{"formula": "monoclinic HfO2(001) after fluorination, with 7.6 F atoms/nm² in bridge sites", "case": "surface Hf atom (bonded to 4 O and 2 F, and to O of the adsorbate; 1.1 Å below the adsorbate-free surface's top heavy atom) beside intact adsorbed CO2, adsorbate coverage of 0.95 per nm²", "xc": "r²SCAN ΔSCF on r²SCAN+rVV10 geometries", "remark": "its lab check passed, but had no case like this; one of several forms of this termination; the surface is metastable, as it has a lower form; its calibration, in a metal, may not carry over; less sure for a transition metal in a compound", "core-level Hf 4f7/2 binding energy (from the vacuum level of the adsorbate-free surface, calibrated to one measured line) [eV]": 22.80}
{"formula": "alpha-quartz silica", "case": "Si-site P neighboring O-site S, charge 0, spin 1/2, about C1 symmetry, nucleus: O with 1 P at 1.59 Å and 1 Si at 1.63 Å, 1.59 Å from the atom with the most spin", "xc": "HSE06 hybrid DFT", "remark": "this charge is never the stable one", "net p spin on the atom (in its PAW sphere) [electrons]": 0.005}
{"formula": "clean AlN(10-10)", "case": "ordered monolayer of the phosphonic acid C7H9O3P (R-PO(OH)2 → RPO3H* + H*, R = benzyl, H* on a surface anion), surface density 4.32 molecules per nm², 2 in each cell", "xc": "rev-vdW-DF2", "remark": "this kind of calculation missed its lab check; protons moved, so the layer isn't quite the equation's product; the molecules pull a cation off the surface, and may etch it", "monolayer thickness (from the uncoated surface's top atom to the molecules', not counting H) [Å]": 8.1}
{"formula": "wurtzite GaN", "sg": "P63mc", "case": "Mg on Ga's site next to a vacancy of Ga, net spin 2 μB at charge +2 and 1 μB at charge +1", "xc": "r2SCAN meta-GGA", "remark": "the same atoms are lower as another defect; one charge would lose its carrier to a band", "mass-weighted displacement ΔQ between the charge states (+2/+1) [amu^½ Å]": 1.79, "largest displacement of an atom between the charge states (+2/+1) [Å]": 0.19}
{"formula": "InGaZnO4 (IGZO)", "sg": "P2/m, #10", "case": "Ga-site Sn neighboring a vacancy on the In sublattice, ordered-cation cell, In site, coordination number 6 (O), d_avg = 2.19 Å, M = 1 μB (q = -1), M = 0 μB (q = -2)", "xc": "HSE06 hybrid DFT", "remark": "the same atoms are lower as another defect; such energies were too low in their lab check", "vertical emission energy if radiative (electron capture at charge -1) [eV]": 0.59, "vertical photoionization energy (hole release from charge -1) [eV]": 2.43}
{"formula": "NH3 adsorbed on the Rh (100) facet", "xc": "rev-vdW-DF2", "remark": "this method missed its lab check on binding energies", "harmonic free energy of adsorption at 10 Pa (200 °C) [eV]": -0.07, "harmonic free energy of adsorption at 10 Pa (300 °C) [eV]": 0.14, "harmonic free energy of adsorption at 10 Pa (400 °C) [eV]": 0.35}
{"formula": "the aqueous equilibrium [NbO(C2O4)(OH)(H2O)2] + C2H2O4 ⇌ [NbO(C2HO4)(C2O4)(H2O)2] + H2O", "case": "ligand, in any protonation state: oxalate", "xc": "ωB97M-V/SMD//B3LYP-D4 with 12 explicit outer waters", "remark": "not checked against measurements, and ωB97M-V/SMD's mean absolute error on binding constants is 2.5 log units", "log10 of the equilibrium constant at 25 °C": 0.1, "standard Gibbs energy of reaction at 25 °C [kJ/mol]": -0.6}
{"formula": "surface reaction NiCl2* → NiCl* + Cl* on nickel-terminated δ-Ni2Si(100) (axes b < a < c) precovered with 11.5 hydrogen atoms/nm²", "case": "A = 1.05 nm²", "xc": "optB88-vdW//rev-vdW-DF2", "remark": "the same calculation in rev-vdW-DF2 missed its lab check on clean surfaces' barriers; the layer rearranges into a higher form than its reference, and a lower one may exist", "reverse activation barrier from the separately adsorbed products [eV]": 0.88}
{"formula": "clean Mo(110)", "case": "Al atom (bonded to 3 N, and to 3 Mo of the surface) of intact adsorbed Al(NMe2)3, adsorbate coverage of 0.89 per nm²", "xc": "r²SCAN ΔSCF on r²SCAN+rVV10 geometries", "remark": "its lab check passed, but had no case like this; its calibration, in a metal, may not carry over", "core-level Al 2p3/2 binding energy (from the Fermi level, calibrated to one measured line) [eV]": 73.43}
{"formula": "amorphous gallium-zinc oxide (1:1 Ga:Zn)", "case": "O atom (neighbours Ga at 1.86 Å (which has 5 O), Ga at 1.88 Å (5 O), Zn at 1.94 Å (4 O), Zn at 2.45 Å (4 O); 2.51 Å from the defect) at interstitial H (charge -1; as H on metal; nearest metals Zn at 1.7 Å, Ga at 1.8 Å, Zn at 3.1 Å, Zn at 3.2 Å and Ga at 3.2 Å)", "xc": "HSE06 on r²SCAN geometries", "remark": "such values missed their lab check; a learned potential made the glass; usually not the lowest form at this charge; the sign means little, as η is near 1", "quadrupole coupling C_Q of ¹⁷O [MHz]": -3.36, "field-gradient asymmetry η": 0.96}
{"formula": "the reaction Ru(CH2CHCHCH2)(PhEt)* → Ru(cyclo[C(CH2CH2)CHCHCHCHCH])(CH2CHCHCH2)* + H* on Ru(10-15) precovered with 1.2 PhEt per nm²", "case": "1.69 nm² cell, PhEt: ethylbenzene", "xc": "optB88-vdW//rev-vdW-DF2", "remark": "the same calculation in rev-vdW-DF2 missed its lab check on clean surfaces' barriers; the barrier may be too high, as the path starts above the reactants' lowest state; it binds differently on the clean surface", "energy of the transition state less that on the clean surface, both relative to the gas [eV]": -0.23}
{"formula": "Ga on As's site near the interface of Al2O3 on cation-terminated In0.5Ga0.5As(001)", "case": "4.7 Å into the In0.5Ga0.5As from interface 2, the lower cation-terminated (001) face of In0.5Ga0.5As against Al2O3, at a site bonded to 2 Ga + 2 In", "xc": "HSE06 hybrid DFT", "remark": "one site in one model; shallow levels aren't counted", "stable charge with the Fermi level at the VBM of In0.5Ga0.5As [e]": 0.00, "stable charge with the Fermi level at the CBM of In0.5Ga0.5As [e]": -1}
{"formula": "monoclinic zirconium dioxide", "sg": "P21/c, #14", "case": "Zr-site Al neighboring a vacancy on the O sublattice, charge 0, spin 1/2, on the O site with 3 Zr at a mean 2.09 Å, about C1 symmetry, nucleus: O with 4 Zr at 2.16 to 2.28 Å, 2.23 Å from the atom with the most spin", "xc": "HSE06 hybrid DFT", "net p spin on the atom (in its PAW sphere) [electrons]": 0.005}
{"formula": "amorphous Al2O3 with no surface termination", "case": "one impact of a neutral 25 eV Ar atom, incident along the surface normal, impact point 0.1 Å from the centre of the widest gap among the topmost atoms, path 0.60 Å from O at 1.6 Å below the top and 1.78 Å from Al at 1.7 Å below the top, substrate at 0 K, depths relative to the highest host atom, positive downward", "xc": "r²SCAN molecular dynamics", "remark": "the total energy wasn't well conserved; one trajectory, not a mean; a learned potential made the glass", "kinetic energy of the slab (at 264 fs) [eV]": 8.52}
{"formula": "amorphous In-Ga-Zn oxide (In:Ga:Zn = 1:1:4)", "case": "O atom (bonded to 2 Ga and 2 Zn; to 2 Ga and 1 Zn without the defect; 3.39 Å from the defect) at an O vacancy holding one H (charge -1; as H on metal; the missing O was bonded to 2 Ga and 2 Zn; nearest metals Zn at 1.3 Å, Ga at 1.9 Å, Ga at 2.4 Å, Zn at 2.5 Å and Zn at 2.9 Å)", "xc": "HSE06 on r²SCAN geometries", "remark": "such values missed their lab check; a learned potential made the glass; metals trap two of the electrons, and in HSE06 such forms are almost never as stable as charge +1; the sign means little, as η is near 1", "quadrupole coupling C_Q of ¹⁷O [MHz]": 3.60}
{"formula": "Mn-decorated Σ3(111)/[1-10] coherent twin GB in fcc-Ir", "case": "1.3 solute atoms/nm²", "xc": "r2SCAN meta-GGA", "remark": "this method missed its lab check", "segregation energy from its most stable site in bulk Ir (negative if bound) (most stable site) [eV]": -0.14}